Within r2SCAN + spin-orbit coupling, AgCuZnSiTe4 (I-4) (remark: The undoped crystal's own electrons and holes change the coefficient by 10 μV/K or more up to 10¹⁹ per cm³ at 600 K and up to 10¹⁹ at 900 K, and the second set's often at heavier doping and lower temperature too. Those values, of which some even have their sign reversed, hang on the gap, and on giving electrons and holes the same relaxation time. r2SCAN usually makes a gap too narrow. HSE06 gives these bands a gap of 0.79 eV) is found to have an a-axis electrical conductivity per relaxation time σ/τ of the undoped material at 300 K of 0.0020 ×10¹⁸ per Ω m s, an a-axis electrical conductivity per relaxation time σ/τ of the undoped material at 600 K of 0.15 ×10¹⁸ per Ω m s, an a-axis electrical conductivity per relaxation time σ/τ of the undoped material at 900 K of 0.89 ×10¹⁸ per Ω m s, an intrinsic σ/τ along c at 300 K of 0.0015 ×10¹⁸ per Ω m s, an intrinsic σ/τ along c at 600 K of 0.12 ×10¹⁸ per Ω m s and an intrinsic σ/τ along c at 900 K of 0.67 ×10¹⁸ per Ω m s.

Within HSE06 + spin-orbit coupling, Ag2SnTe3 (Cmc21) is found to have a σ/τ (undoped, 300 K) of 0.00059 ×10¹⁸ per Ω m s, a σ/τ (undoped, 600 K) of 0.060 ×10¹⁸ per Ω m s and a σ/τ (undoped, 900 K) of 0.33 ×10¹⁸ per Ω m s.